- Ca2Cu3Sn (space group #166): optB88-vdW density of states within about 0.2 eV of the Fermi energy 0.468 states/eV per atom
- La2TiNbGe2 (space group #115): r²SCAN+D3(BJ) density of states within about 0.2 eV of the Fermi energy 0.860 states/eV per atom
- SnHgSeTe (space group #187): rVV10 density of states within about 0.2 eV of the Fermi energy 0.201 states/eV per atom
- Cd2LaZn3 (space group #191): r²SCAN-L density of states within about 0.2 eV of the Fermi energy 0.418 states/eV per atom
- hexagonal tungsten carbide, biaxially strained by +1.5% in the (11-20) plane: DFT (PBEsol) density of states within about 0.2 eV of the Fermi energy 0.141 states/eV per atom, strain-induced change in total energy 12.96 meV per atom, mean in-plane stress σ_∥ (positive = tensile) 13.20 GPa
- MgLaZn (space group #189): r²SCAN+SOC density of states within about 0.2 eV of the Fermi energy 0.805 states/eV per atom
- TaMoW6 (space group #123): r2SCAN meta-GGA (remark: doubtful: the k-mesh, or the interpolation on it, may be too coarse) density of states within about 0.2 eV of the Fermi energy 0.350 states/eV per atom
- MoRh2Zn (space group #47): r²SCAN+SOC density of states within about 0.2 eV of the Fermi energy 0.639 states/eV per atom, mean Fermi speed 4.860 10⁵ m/s
- HfPdNiCu (space group #47): DFT (PBEsol) density of states within about 0.2 eV of the Fermi energy 0.765 states/eV per atom, mean Fermi speed 2.934 10⁵ m/s, Hill-averaged shear modulus G_H 50.64 GPa, VRH Young's modulus 138.9 GPa, ν_H 0.372, v_L (polycrystal) 4.542 km/s
- Mo2GaC MAX phase (space group #194), biaxially strained by +2% in the (0001) plane: DFT-LDA density of states within about 0.2 eV of the Fermi energy 0.558 states/eV per atom, strain-induced change in total energy 6.853 meV per atom, mean in-plane stress σ_∥ (positive = tensile) 4.163 GPa
- TiMoC2 (space group R3m): r²SCAN+rVV10 density of states within about 0.2 eV of the Fermi energy 0.048 states/eV per atom
- Ti2Se3 (space group #167), biaxially strained by +0.5% in the (0001) plane: r2SCAN meta-GGA density of states within about 0.2 eV of the Fermi energy 0.559 states/eV per atom, strain-induced change in total energy 0.139 meV per atom, mean in-plane stress σ_∥ (positive = tensile) 0.499 GPa
- ZrAgZn (space group #187): DFT (PBEsol) density of states within about 0.2 eV of the Fermi energy 0.524 states/eV per atom, mean Fermi speed 4.384 10⁵ m/s
- IrCoNi2Si2 (space group #99): DFT-LDA density of states within about 0.2 eV of the Fermi energy 0.982 states/eV per atom, degree of spin polarisation around E_F -29.12 %, largest on-site spin moment 0.345 μB
- HfTiSe2Te2 (space group #164): optB88-vdW density of states within about 0.2 eV of the Fermi energy 0.473 states/eV per atom, Hill-averaged shear modulus G_H 20.78 GPa, VRH Young's modulus 51.37 GPa, elastic stiffness coefficient c11 88.71 GPa, elastic stiffness coefficient c12 18.87 GPa, elastic stiffness coefficient c13 14.69 GPa
- RhPt2Sn (space group #123), -1.2% uniaxial deformation along [110]: rev-vdW-DF2 density of states within about 0.2 eV of the Fermi energy 0.626 states/eV per atom, mean Fermi speed 3.008 10⁵ m/s
- Ag3Zn5 (space group Cmmm): r2SCAN meta-GGA density of states within about 0.2 eV of the Fermi energy 0.241 states/eV per atom
- NiAu2CuSn2 (space group Immm), +2.25% uniaxial strain along [001]: OFR2 density of states within about 0.2 eV of the Fermi energy 0.430 states/eV per atom
- VPt2 (space group #139): DFT-LDA density of states within about 0.2 eV of the Fermi energy 0.740 states/eV per atom, mean Fermi speed 3.072 10⁵ m/s
- AlAu3 (space group Pm-3m): r²SCAN+D3(BJ) density of states within about 0.2 eV of the Fermi energy 0.297 states/eV per atom, mean Fermi speed 11.85 10⁵ m/s
- HfNbRuZn (space group #139), [001]–[110] shear strain: +1.12%: BEEF-vdW density of states within about 0.2 eV of the Fermi energy 0.807 states/eV per atom, strain-induced change in total energy 0.358 meV per atom, shear stress τ 0.630 GPa
- MoPt (space group Pmma): revTPSS density of states within about 0.2 eV of the Fermi energy 0.710 states/eV per atom, mean Fermi speed 3.753 10⁵ m/s
- HfNiP (space group #187): WC density of states within about 0.2 eV of the Fermi energy 0.548 states/eV per atom, mean Fermi speed 4.280 10⁵ m/s
- HfCo2In (space group #225): DFT (PBEsol) density of states within about 0.2 eV of the Fermi energy 0.418 states/eV per atom, mean Fermi speed 3.726 10⁵ m/s, degree of spin polarisation around E_F 63.98 %, largest on-site spin moment 0.608 μB
- V4Ga2CN (space group #164): HSE06 hybrid DFT (remark: doubtful: the average over energy may be far from the value at the Fermi level itself, and can even change the other way) density of states within about 0.2 eV of the Fermi energy 0.382 states/eV per atom
- ScRhCu4 (space group #216), in the unit cell of TiRhCu4: SCAN density of states within about 0.2 eV of the Fermi energy 0.618 states/eV per atom
- RuPb2 (space group #140), P = 4.5 GPa: r2SCAN meta-GGA density of states within about 0.2 eV of the Fermi energy 0.762 states/eV per atom
- LuCu2 (space group #227): HSE06 hybrid DFT density of states within about 0.2 eV of the Fermi energy 0.530 states/eV per atom
- Pt4GaSi (space group #123): HSE06 hybrid DFT density of states within about 0.2 eV of the Fermi energy 0.123 states/eV per atom, Hill-averaged shear modulus G_H 82.08 GPa, VRH Young's modulus 218.1 GPa, elastic stiffness coefficient c11 325.7 GPa, elastic stiffness coefficient c12 182.5 GPa, elastic stiffness coefficient c13 136.1 GPa
- SnSiC (space group #44), in the unit cell of GeSiC: r2SCAN meta-GGA density of states within about 0.2 eV of the Fermi energy 0.141 states/eV per atom
- Ba3Sr (space group #225): HSE06 hybrid DFT density of states within about 0.2 eV of the Fermi energy 1.355 states/eV per atom, mean Fermi speed 2.718 10⁵ m/s
- SrAu2Ga (space group #166): SCAN density of states within about 0.2 eV of the Fermi energy 0.365 states/eV per atom, mean Fermi speed 9.400 10⁵ m/s